First-principles data

Q: What does HSE06 give for the B_C-C_i complex in cubic diamond (C) (charge 0, spin 1/2, about Cs symmetry, nucleus: C with 4 C at 1.49 to 1.55 Å, 3.41 Å from the atom with the most spin, mean of 2 alike)?
A: The A(¹³C) principal value (smallest in magnitude) is 12.2 MHz, the ¹³C hyperfine principal value A_2 (intermediate in magnitude) is 12.3 MHz, the ¹³C hyperfine tensor eigenvalue with the largest absolute value is 17.1 MHz and the core spin-polarisation contribution to the ¹³C Fermi contact term is -1.09 MHz.